## Ga5PdRh4 [P4/mmm, no. 123]
DFT (PBEsol) results
lowest optical phonon at the zone centre (negative if imaginary): 47.04 cm⁻¹

## CsO4I [I41/amd]
hybrid DFT (HSE06) results
hole mass (harmonic mean over directions): 4.919 m_e

## Mg3HfTi2N6 [C2/m]
r²SCAN-L results
computed smallest direct gap: 1.564 eV

## ScRhAs [P-62m], (10-10) surface, 17.0 Å film
HSE03 results
density of states within about 0.2 eV of the Fermi level: 0.550 states/eV per atom

## KLaO6Ti2 [Imm2, no. 44], point defect P_O (site 2 of 3), substituted fraction x = 1/24
hybrid DFT (HSE06) results
computed widest gap near the Fermi level: 1.834 eV
computed gap between filled and empty levels: 1.834 eV
net spin moment of the cell: 1 μB
largest spin moment on one atom: 0.483 μB

## MnPt6Zn5 [Cmmm, no. 65]
DFT (r2SCAN) results
remark: not the ground state
energy of formation: -0.6 eV per atom

## CaLa2Zn [P4/mmm], neutral N interstitial, 32-atom cell
rev-vdW-DF2 results
density of states within about 0.4 eV of the Fermi level: 1.090 states/eV per atom

## CsKScInO4 [P-1]
DFT (PBEsol) results
mean electron mass: 0.34 electron masses

## La4Te7 [Cmm2, no. 35], point defect Se_Te (5-fold site), substituted fraction x = 1/21
HISS results
density of states within about 0.4 eV of the Fermi level: 0.122 states/eV per atom

## Au6CuIn2 [P42/mnm], (100) surface, 8.8 Å film
DFT (r2SCAN) results
surface energy: 0.8 J/m²

## GaLaY3Zn3 [R3m, no. 160]
PET-OMat-S (machine-learned potential) results
transverse speed of sound in a polycrystal: 2.255 km/s
elastic Debye temperature: 259.3 K

## Ba8CuGa2 [C2/m, no. 12]
BEEF-vdW results
remark: doubtful: it includes the strain energy of another functional's geometry
energy of formation: -0.2 eV per atom

## AuNi2Sn4 [R-3m, no. 166], point defect Ni_i[0], 28-atom simulation cell, with respect to the elemental phases
DFT (r2SCAN) results
defect formation energy: 0.2 eV

## HfPt4Se10 [P-3m1, no. 164], point defect Pt_i[0], 45 atoms/cell
HSE06+D3(BJ) results
density of states within about 0.4 eV of the Fermi level: 0.096 states/eV per atom

## HfNi7As2 [I4/mmm], neutral As vacancy, 50-atom cell, from the pure elements
DFT (r2SCAN) results
defect formation energy: 2.6 eV

## C8MoNbZr6 [C2/m, no. 12], point defect Nb_Zr[0] (site 3 of 3), 48-atom simulation cell, with respect to the elemental phases
hybrid DFT (HSE06) results
remark: doubtful: it includes the strain energy of another functional's geometry
defect formation energy: 0.6 eV

## RuPdAl2 [Cmmm]
PET-OMAD-S (machine-learned potential) results
volume: 14 Å³ per atom

## MgPdAu6 [Fmmm]
PET-OMAD-S (machine-learned potential) results
volume: 17 Å³ per atom

## AgAu2CuS8 [P2, no. 3]
PET-OMat-S (machine-learned potential) results
bulk modulus: 36 GPa

## Au2Sn3 [R-3c, no. 167], (10-11)-oriented surface, 5.9 Å thin film
hybrid DFT (HSE06) results
remark: doubtful: it includes the strain energy of another functional's geometry
surface energy: 0.4 J/m²

## AgBaP [P63/mmc, no. 194], (11-20)-oriented surface, 6.6 Å thin film
hybrid DFT (HSE06) results
electron affinity: 3.2 eV

## L21 Co2GaMn, point defect Mo_Co, substituted fraction x = 1/16
DFT (r2SCAN) results
remark: doubtful
substitution energy: 1.2 eV

## MoSeTe [Pnnm, no. 58], 2D form, layer number N = 1
HSE06+D3 results
mean distance to the nearest neighbour: 2.570 Å
height between the outermost atoms: 3.731 Å
lattice constant a: 3.374 Å
lattice constant b: 5.824 Å

## Cr8Ru5 [R-3m, no. 166]
mBEEF results
density of states within about 0.4 eV of the Fermi level: 0.982 states/eV per atom

## MoP3TaW [R3, no. 146]
DFT (r2SCAN) results
lattice constant a: 5.653 Å
lattice constant c: 9.674 Å

## GeO8S2 [C2/m, no. 12], point defect P_O (site 2 of 3), substituted fraction x = 1/24
PBEsol+D3(BJ) results
net spin moment of the cell: 1 μB
largest spin moment on one atom: 0.351 μB

## MgPt4ScSi2 [Amm2, no. 38], point defect Au_Pt (site 2 of 2), substituted fraction x = 1/12
hybrid DFT (HSE06) results
density of states within about 0.4 eV of the Fermi level: 0.207 states/eV per atom

## AlLa2Si2 [P4/mbm, no. 127], point defect V_La[0], 30 atoms/cell
r²SCAN+D3(BJ) results
density of states within about 0.4 eV of the Fermi level: 0.394 states/eV per atom

## Li2S4SiZn [I-4, no. 82], (100)-oriented surface, 13.8 Å thin film
HISS results
ionization potential: 7.4 eV

## Ag4Ca5Pd [P4/mmm, no. 123], (110)-oriented surface, 5.1 Å thin film
PET-OMAD-S (machine-learned potential) results
surface energy: 0.5 J/m²

## ScHfN2 [P4/mmm], (110) surface, 9.0 Å film
hybrid DFT (HSE06) results
remark: doubtful: it includes the strain energy of another functional's geometry
surface energy: 1.5 J/m²

## C2Mg [P42/mnm, no. 136], point defect Be_Mg, doped with 6.25% beryllium
hybrid DFT (HSE06) results
remark: doubtful: the cell's symmetry or starting geometry may have kept it from a lower structure
lattice constant a: 3.901 Å
lattice constant c: 4.952 Å
mean distance from the doped site to its 2 nearest neighbours: 1.775 Å
change in volume per atom: -1.294 %